DFT results

Calculations on Ru(10-10) with one Ru atom 3.0 Å below the surface replaced by Si with r2SCAN+rVV10 on rescaled rev-vdW-DF2 geometries (remark: the same calculation in rev-vdW-DF2 missed its lab check on pure metals) yield an E_sub (Si replacing Ru, solid Si and Ru as references) of -0.28 eV and an energy change on moving the impurity to this site from an equivalent site 4.6 Å below the surface of 0.08 eV. With rev-vdW-DF2, we obtain for Ga in place of one Al atom 1.1 Å below the Al-terminated Al3Ti(110) surface (remark: this method missed its lab check on pure metals) a formation energy of substitutional Ga at the Al site relative to GaH3(g) − 3/2 H2(g) and Al(s) of -1.56 eV and an energy change on moving the impurity to this site from an equivalent site 4.0 Å below the surface of 0.00 eV. With r2SCAN+rVV10 on rescaled rev-vdW-DF2 geometries, we obtain for Pt-substituted Mo3Si(110) (Si-terminated, one Si → Pt, site depth 3.2 Å) (remark: the same calculation in rev-vdW-DF2 missed its lab check on pure metals) an E_sub (Pt replacing Si, solid Pt and Si as references) of 0.85 eV. With BEEF-vdW on rescaled rev-vdW-DF2 geometries, we obtain for gallium incorporated at one lattice site of the silicon plane that terminates the (112) surface of tetragonal MoSi2 (remark: the same calculation in rev-vdW-DF2 missed its lab check on pure metals) a formation energy of substitutional Ga at the Si site relative to GaH3(g) − 3/2 H2(g) and Si(s) of -1.69 eV and an energy change on moving the impurity to this site from an equivalent site 4.4 Å below the surface of -1.03 eV. Calculations on Ga in place of one Si atom in the top plane of the Si-terminated NbSi2(10-12) surface with BEEF-vdW on rescaled rev-vdW-DF2 geometries (remark: the same calculation in rev-vdW-DF2 missed its lab check on pure metals) yield a formation energy of substitutional Ga at the Si site relative to GaH3(g) − 3/2 H2(g) and Si(s) of -1.05 eV and an energy change on moving the impurity to this site from an equivalent site 4.1 Å below the surface of -0.32 eV. With r2SCAN+rVV10 on rescaled rev-vdW-DF2 geometries, we obtain for the Ge_Si defect 5.0 Å beneath the Ni/Si-terminated (010) surface of NiSi (axes b < a < c) (remark: the same calculation in rev-vdW-DF2 missed its lab check on pure metals) an E_sub (Ge replacing Si, solid Ge and Si as references) of 0.49 eV. With r2SCAN+rVV10 on rescaled rev-vdW-DF2 geometries, we obtain for one Ni atom filling a single Si vacancy in the top atomic layer of the Si-terminated (011) facet of IrSi (axes b < a < c) (remark: the same calculation in rev-vdW-DF2 missed its lab check on pure metals) a ΔE_subst with ferromagnetic Ni(s) as source and Si(s) as sink of 2.38 eV and an energy change on moving the impurity to this site from an equivalent site 4.5 Å below the surface of -0.56 eV. Calculations on Ni in place of one Si atom 1.9 Å below the Si-terminated PtSi(011) surface (axes b < a < c) with rev-vdW-DF2 (remark: this method missed its lab check on pure metals; metastable, as a structure with a displaced host atom lies lower) yield a ΔE_subst with ferromagnetic Ni(s) as source and Si(s) as sink of 1.09 eV and an energy change on moving the impurity to this site from an equivalent site 5.1 Å below the surface of 0.13 eV. With rev-vdW-DF2, we obtain for the S_Ni defect 2.1 Å beneath the Al/Ni-terminated (110) surface of NiAl (remark: this method missed its lab check on pure metals) a substitutional incorporation energy of S from H2S gas, with H2 released and the displaced Ni placed in ferromagnetic solid Ni of 1.71 eV and an energy change on moving the impurity to this site from an equivalent site 4.2 Å below the surface of -0.61 eV. With r2SCAN+rVV10 on rescaled rev-vdW-DF2 geometries, we obtain for one tungsten atom substituting for nickel in the uppermost plane of the nickel-terminated (100) face of delta-Ni2Si (axes b < a < c) (remark: the same calculation in rev-vdW-DF2 missed its lab check on pure metals; the clean slab may be magnetic; run without spin, though it may be magnetic) a W-on-Ni substitutional formation energy E_form with chemical potentials from the elemental solids (Ni ferromagnetic) of 2.61 eV. Calculations on Rh(111) with one Rh atom 2.2 Å below the surface replaced by Pt with BEEF-vdW on rescaled rev-vdW-DF2 geometries (remark: the same calculation in rev-vdW-DF2 missed its lab check on pure metals) yield an E_sub (Pt replacing Rh, solid Pt and Rh as references) of 0.02 eV and an energy change on moving the impurity to this site from an equivalent site 4.3 Å below the surface of 0.06 eV. With rev-vdW-DF2, we obtain for O in place of one Si atom 4.5 Å below the Si-terminated CoSi2(111) surface (O relaxes off the site) (remark: this method missed its lab check on pure metals; the thin clean slab is slightly more stable with its upper planes slid; in this small cell a structure with slid planes lies lower) a substitution energy of O for Si (O referenced to gas-phase H2O minus H2, Si to solid Si) of 2.68 eV. Calculations on Cl in place of one Si atom 5.1 Å below the Si-terminated C49-TiSi2(021) surface (axes a < c < b) with rev-vdW-DF2 (remark: this method missed its lab check on pure metals; the real surface would probably be partly covered by its own adatoms) yield an E_sub (Cl from HCl(g) − ½H2(g), Si to Si(s)) of 2.50 eV. With r2SCAN+rVV10 on rescaled rev-vdW-DF2 geometries, we obtain for the Ge_Ir defect 2.3 Å beneath the Al/Ir-terminated (110) surface of IrAl (remark: the same calculation in rev-vdW-DF2 missed its lab check on pure metals) an E_sub (Ge replacing Ir, solid Ge and Ir as references) of 2.66 eV and an energy change on moving the impurity to this site from an equivalent site 4.4 Å below the surface of -0.99 eV. With RPBE on rescaled rev-vdW-DF2 geometries, we obtain for Al in place of one Ti atom 2.2 Å below the TiN(100) surface (remark: the same calculation in rev-vdW-DF2 missed its lab check on pure metals) an E_sub (Al replacing Ti, solid Al and Ti as references) of 1.67 eV and an energy change on moving the impurity to this site from an equivalent site 4.2 Å below the surface of 0.09 eV. Calculations on Al on Ta's site in amorphous Ta40W35Si25 (mean over sites) with RPBE on r2SCAN geometries (remark: not checked against measurements; a learned potential made the glass; only 2 sites gave a value) yield a substitution energy with bulk Al and bulk Ta as reference states of 0.42 eV. With BEEF-vdW on rescaled rev-vdW-DF2 geometries, we obtain for I-substituted TaSi2(10-12) (Si-terminated, one Si → I, site depth 4.2 Å) (remark: the same calculation in rev-vdW-DF2 missed its lab check on pure metals) an E_sub (I from HI(g) − ½H2(g), Si to Si(s)) of 4.03 eV. With BEEF-vdW on rescaled rev-vdW-DF2 geometries, we obtain for substitutional Ge at the Ru site 4.2 Å below the Ru/Si-terminated (110) surface of CsCl-type RuSi (remark: the same calculation in rev-vdW-DF2 missed its lab check on pure metals) an E_sub (Ge replacing Ru, solid Ge and Ru as references) of 4.16 eV. With BEEF-vdW on rescaled rev-vdW-DF2 geometries, we obtain for a single Br-for-Co substitution 3.0 Å under the mixed Co–Si termination of CoSi(100) (remark: the same calculation in rev-vdW-DF2 missed its lab check on pure metals; the clean slab may be magnetic; metastable, as a structure with a displaced host atom lies over 1 eV lower) a formation energy of substitutional Br on the Co site, with μ_Br from gas-phase HBr − ½ H2 and μ_Co from ferromagnetic bulk Co of 6.40 eV. Calculations on Cl substituting for one Ir atom 2.2 Å beneath the stepped Ir(211) surface (Cl relaxes off the site) with rev-vdW-DF2 (remark: this method missed its lab check on pure metals; metastable, as the impurity lies over 1 eV lower away from the site) yield an E_sub (Cl from HCl(g) − ½H2(g), Ir to Ir(s)) of 4.37 eV and an energy change on moving the impurity to this site from an equivalent site 4.6 Å below the surface of -0.44 eV. With BEEF-vdW on rescaled rev-vdW-DF2 geometries, we obtain for Ni substituting for one Al atom in the outermost atomic layer of Al-terminated θ-CuAl2(001) (remark: the same calculation in rev-vdW-DF2 missed its lab check on pure metals) a ΔE_subst with ferromagnetic Ni(s) as source and Al(s) as sink of -0.18 eV and an energy change on moving the impurity to this site from an equivalent site 4.7 Å below the surface of -0.08 eV. With rev-vdW-DF2, we obtain for tungsten incorporated at one Si lattice site 2.5 Å beneath the Si-terminated (112) surface of WSi2 (tetragonal) (remark: this method missed its lab check on pure metals) an E_sub (W replacing Si, solid W and Si as references) of 1.97 eV and an energy change on moving the impurity to this site from an equivalent site 4.4 Å below the surface of -0.33 eV. With rev-vdW-DF2, we obtain for Br substituting for one Mo atom 0.7 Å beneath the stepped Mo(321) surface (Br relaxes off the site) (remark: this method missed its lab check on pure metals) an E_sub (Br from HBr(g) − ½H2(g), Mo to Mo(s)) of -1.09 eV and an energy change on moving the impurity to this site from an equivalent site 4.0 Å below the surface of -4.56 eV. Calculations on As in place of one Al atom 4.9 Å below the Al/Sc-terminated Al3Sc(111) surface with RPBE on rescaled rev-vdW-DF2 geometries (remark: the same calculation in rev-vdW-DF2 missed its lab check on pure metals) yield a formation energy of substitutional As at the Al site relative to AsH3(g) − 3/2 H2(g) and Al(s) of -0.33 eV.